Calculated properties

ωB97M-V/SMD//B3LYP-D4 with no outer waters predicts that the aqueous conversion of [Co(SO4)(H2O)5]⁺ (octahedral, singlet, ligand bound by 1 sulfuryl O) to [Co(SO4)(H2O)4]⁺ (octahedral, singlet, ligand bound by 2 sulfuryl O) (balanced by liquid water; ligand, in any protonation state: sulfate) (remark: not checked against measurements) has a standard Gibbs free energy change at 25 °C of -1.4 kJ mol⁻¹.
r²SCAN-D4/SMD//B3LYP-D4 with no outer waters gives the aqueous conversion of [Hg(SO4)(H2O)5] (octahedral, singlet, ligand bound by 1 sulfuryl O) to [Hg(SO4)(H2O)4] (trigonal bipyramidal, singlet, ligand bound by 1 sulfuryl O) (balanced by liquid water; ligand, in any protonation state: sulfate) (remark: not checked against measurements) a standard Gibbs free energy change at 25 °C of 4.6 kJ mol⁻¹.
PBE0-D3(BJ)/SMD//B3LYP-D4 with no outer waters predicts that the aqueous conversion of [WO3(H3SiO4)]⁻ (tetrahedral, singlet, ligand bound by 1 O, protonated at O ×3) to [WO2(H3SiO4)(OH)2]⁻ (square pyramidal, singlet, ligand bound by 1 O, protonated at O ×3) (balanced by liquid water; ligand, in any protonation state: silicate) (remark: not checked against measurements) has a standard Gibbs free energy change at 25 °C of 14.3 kJ mol⁻¹.
r²SCAN-D4/SMD//B3LYP-D4 with no outer waters gives the aqueous conversion of [WO3F(OH)]²⁻ (distorted trigonal bipyramidal, singlet) to [WO2F(OH)3]²⁻ (octahedral, singlet) (balanced by liquid water) (remark: not checked against measurements) a standard Gibbs free energy change at 25 °C of 14.2 kJ mol⁻¹.
r²SCAN-D4/SMD//B3LYP-D4 with no outer waters gives the aqueous conversion of [La(HPO4)(H2O)8]⁺ (capped square antiprismatic, singlet, ligand bound by 1 phosphoryl O, protonated at phosphoryl O) to [La(HPO4)(H2O)7]⁺ (tricapped trigonal prismatic, singlet, ligand bound by 2 phosphoryl O, protonated at phosphoryl O) (balanced by liquid water; ligand, in any protonation state: phosphate) (remark: not checked against measurements) a standard Gibbs free energy change at 25 °C of 0.3 kJ mol⁻¹.
ωB97M-V/SMD//B3LYP-D4 with 12 explicit outer waters and a learned potential's vibrations gives the aqueous conversion of [Ni(HO2)3(H2O)3]⁻ (octahedral, triplet, ligand bound by 3 O, protonated at O ×3) to [Ni(HO2)2(H2O2)(OH)(H2O)2]⁻ (octahedral, triplet, ligand bound by 2 O and 1 OH, protonated at O ×3 and coordinated O) (balanced by liquid water; ligand, in any protonation state: peroxide) (remark: not checked against measurements; unsure by about 10 kJ/mol) a standard Gibbs free energy change at 25 °C of 17.0 kJ mol⁻¹.
ωB97M-V/SMD//B3LYP-D4 with no outer waters gives the aqueous conversion of [Si(C6H6O7)(OH)3]⁻ (trigonal bipyramidal, singlet, ligand bound by 1 alcohol O and 1 carboxyl O, protonated at carboxyl O ×2) to [Si(C6H5O7)(OH)2]⁻ (square pyramidal, singlet, ligand bound by 1 alcohol O and 2 carboxyl O, protonated at carboxyl O) (balanced by liquid water; ligand, in any protonation state: citrate) (remark: not checked against measurements) a standard Gibbs free energy change at 25 °C of 10.5 kJ mol⁻¹.
ωB97M-V/SMD//B3LYP-D4 with 12 explicit outer waters and a learned potential's vibrations gives the aqueous conversion of [MoO3(C2H3O2)(C2H4O2)]⁻ (octahedral, singlet, ligand bound by 3 carboxyl O, protonated at carboxyl O) to [MoO2(C2H3O2)2(OH)]⁻ (octahedral, singlet, ligand bound by 3 carboxyl O) (balanced by liquid water; ligand, in any protonation state: acetate) (remark: not checked against measurements; unsure by about 10 kJ/mol) a standard Gibbs free energy change at 25 °C of 28.0 kJ mol⁻¹.
LC-ωPBE-D3(BJ)/SMD//B3LYP-D4 with no outer waters predicts that the aqueous conversion of [Cu(HO2)3(H2O)]⁻ (square planar, doublet, ligand bound by 3 O, protonated at O ×3) to [Cu(HO2)2(H2O2)(OH)(H2O)]⁻ (square pyramidal, doublet, ligand bound by 2 O and 1 OH, protonated at O ×3 and coordinated O) (balanced by liquid water; ligand, in any protonation state: peroxide) (remark: not checked against measurements) has a standard Gibbs free energy change at 25 °C of 29.2 kJ mol⁻¹.
LC-ωPBE-D3(BJ)/SMD//B3LYP-D4 with no outer waters predicts that the aqueous conversion of [Sc(C2O4)(H2O)5]⁺ (capped trigonal prismatic, singlet, ligand bound by 2 carboxyl O) to [Sc(C2O4)(H2O)4]⁺ (octahedral, singlet, ligand bound by 2 carboxyl O) (balanced by liquid water; ligand, in any protonation state: oxalate) (remark: not checked against measurements) has a standard Gibbs free energy change at 25 °C of -1.7 kJ mol⁻¹.
LC-ωPBE-D3(BJ)/SMD//B3LYP-D4 with no outer waters predicts that the aqueous conversion of [Ti(NH2O)(OH)3(H2O)] (roughly octahedral, singlet, ligand bound by 1 O on N and 1 amine N) to [Ti(NH2O)(OH)3] (trigonal bipyramidal, singlet, ligand bound by 1 O on N and 1 amine N) (balanced by liquid water; ligand, in any protonation state: hydroxylamine) (remark: not checked against measurements) has a standard Gibbs free energy change at 25 °C of -12.7 kJ mol⁻¹.
ωB97M-V/SMD//B3LYP-D4 with no outer waters predicts that the aqueous conversion of [Pb(NH3)3(H2O)2]²⁺ (roughly square pyramidal, singlet) to [Pb(NH3)3]²⁺ (trigonal pyramidal, singlet) (balanced by liquid water) (remark: not checked against measurements) has a standard Gibbs free energy change at 25 °C of -7.5 kJ mol⁻¹.